Computed values

According to DD-RSH-CAM with spin-orbit coupling, Bi2HgO4 (C2/m) has a computed minimum direct energy gap less the fundamental gap with the dielectric-dependent range-separated hybrid DD-RSH-CAM of 0.29 eV.
At the DD-RSH-CAM level, B-type scandium(III) oxide shows a computed minimum direct energy gap less the fundamental gap with the dielectric-dependent range-separated hybrid DD-RSH-CAM of 0.29 eV.
At the DD-RSH-CAM with spin-orbit coupling level, As1 Cu1 Na2 S4 (#82) shows a computed minimum direct energy gap less the fundamental gap with the dielectric-dependent range-separated hybrid DD-RSH-CAM of 0.00 eV.
At the DD-RSH-CAM with spin-orbit coupling level, ordered Sr$_{0.5}$Ca$_{0.5}$Ta$_{1.5}$Nb$_{0.5}$Si$_{4}$O$_{14}$ (#1) shows a computed minimum direct energy gap less the fundamental gap with the dielectric-dependent range-separated hybrid DD-RSH-CAM of 0.00 eV.
At the DD-RSH-CAM with spin-orbit coupling level, Li5MgZnAs3 (Cm) shows a computed minimum direct energy gap less the fundamental gap with the dielectric-dependent range-separated hybrid DD-RSH-CAM of 0.34 eV.
According to DD-RSH-CAM with spin-orbit coupling, Ag$_{2}$SeO$_{3}$ (silver selenite) (#14) has a computed minimum direct energy gap less the fundamental gap with the dielectric-dependent range-separated hybrid DD-RSH-CAM of 0.12 eV.
At the DD-RSH-CAM with spin-orbit coupling level, La1 Mg2 N4 Nb1 (#152) shows a computed minimum direct energy gap less the fundamental gap with the dielectric-dependent range-separated hybrid DD-RSH-CAM of 0.21 eV.
According to DD-RSH-CAM with spin-orbit coupling, wolframite-type gallium tantalate has a computed minimum direct energy gap less the fundamental gap with the dielectric-dependent range-separated hybrid DD-RSH-CAM of 0.21 eV.
At the DD-RSH-CAM level, Be1 Mg1 O2 (#122) shows a computed minimum direct energy gap less the fundamental gap with the dielectric-dependent range-separated hybrid DD-RSH-CAM of 0.00 eV.
At the DD-RSH-CAM with spin-orbit coupling level, zircon-type ZrSiO$_{4}$ shows a computed minimum direct energy gap less the fundamental gap with the dielectric-dependent range-separated hybrid DD-RSH-CAM of 0.32 eV.
At the DD-RSH-CAM with spin-orbit coupling level, As1 K2 O6 Ta1 (#225) shows a computed minimum direct energy gap less the fundamental gap with the dielectric-dependent range-separated hybrid DD-RSH-CAM of 0.05 eV.
According to DD-RSH-CAM with spin-orbit coupling, Ge1 In1 P1 Si1 (#25) has a computed minimum direct energy gap less the fundamental gap with the dielectric-dependent range-separated hybrid DD-RSH-CAM of 0.00 eV.
At the DD-RSH-CAM level, BeAl2SiN4 (I-4) shows a computed minimum direct energy gap less the fundamental gap with the dielectric-dependent range-separated hybrid DD-RSH-CAM of 0.00 eV.
According to DD-RSH-CAM with spin-orbit coupling, Ga2 N4 Zn1 Zr1 (#156) has a computed minimum direct energy gap less the fundamental gap with the dielectric-dependent range-separated hybrid DD-RSH-CAM of 0.31 eV.
At the DD-RSH-CAM with spin-orbit coupling level, In1 K1 Te2 (#140) shows a computed minimum direct energy gap less the fundamental gap with the dielectric-dependent range-separated hybrid DD-RSH-CAM of 0.37 eV.
According to DD-RSH-CAM with spin-orbit coupling, La1 S4 Sb1 Tl2 (#5) has a computed minimum direct energy gap less the fundamental gap with the dielectric-dependent range-separated hybrid DD-RSH-CAM of 0.09 eV.
According to DD-RSH-CAM, Lu1 Nd1 O6 Sc2 (#11) (remark: 4f levels left out) has a computed minimum direct energy gap less the fundamental gap with the dielectric-dependent range-separated hybrid DD-RSH-CAM of 0.06 eV.
At the DD-RSH-CAM with spin-orbit coupling level, Ba1 Mg1 O6 Te2 (#62) shows a computed minimum direct energy gap less the fundamental gap with the dielectric-dependent range-separated hybrid DD-RSH-CAM of 0.04 eV.
According to DD-RSH-CAM with spin-orbit coupling, CuAl2Si2As5 (C2) has a computed minimum direct energy gap less the fundamental gap with the dielectric-dependent range-separated hybrid DD-RSH-CAM of 0.20 eV.
According to DD-RSH-CAM with spin-orbit coupling, ZnAl2GeN4 (P-42m) has a computed minimum direct energy gap less the fundamental gap with the dielectric-dependent range-separated hybrid DD-RSH-CAM of 0.00 eV.
At the DD-RSH-CAM with spin-orbit coupling level, CuGaSi2As4 (I-4) shows a computed minimum direct energy gap less the fundamental gap with the dielectric-dependent range-separated hybrid DD-RSH-CAM of 0.22 eV.
According to DD-RSH-CAM with spin-orbit coupling, Mg2 P2 Sr1 (#164) has a computed minimum direct energy gap less the fundamental gap with the dielectric-dependent range-separated hybrid DD-RSH-CAM of 0.86 eV.
According to DD-RSH-CAM with spin-orbit coupling, N1 Nb1 O3 Ti1 (#4) has a computed minimum direct energy gap less the fundamental gap with the dielectric-dependent range-separated hybrid DD-RSH-CAM of 0.17 eV.
At the DD-RSH-CAM with spin-orbit coupling level, H4 Pt1 Sr1 (#15) shows a computed minimum direct energy gap less the fundamental gap with the dielectric-dependent range-separated hybrid DD-RSH-CAM of 0.31 eV.
According to DD-RSH-CAM with spin-orbit coupling, Cs4 Ni1 P3 Pd1 Sb1 (#11) has a computed minimum direct energy gap less the fundamental gap with the dielectric-dependent range-separated hybrid DD-RSH-CAM of 0.09 eV.
At the DD-RSH-CAM with spin-orbit coupling level, S2 Te1 Zn3 (#36) shows a computed minimum direct energy gap less the fundamental gap with the dielectric-dependent range-separated hybrid DD-RSH-CAM of 0.00 eV.
At the DD-RSH-CAM with spin-orbit coupling level, ordered Ge$_{0.75}$Si$_{0.25}$S$_{2}$ (#81) shows a computed minimum direct energy gap less the fundamental gap with the dielectric-dependent range-separated hybrid DD-RSH-CAM of 0.00 eV.
According to DD-RSH-CAM with spin-orbit coupling, CsKAs (P63/mmc) has a computed minimum direct energy gap less the fundamental gap with the dielectric-dependent range-separated hybrid DD-RSH-CAM of 0.00 eV.
At the DD-RSH-CAM level, BeH$_{2}$ (beryllium hydride) (#136) shows a computed minimum direct energy gap less the fundamental gap with the dielectric-dependent range-separated hybrid DD-RSH-CAM of 1.29 eV.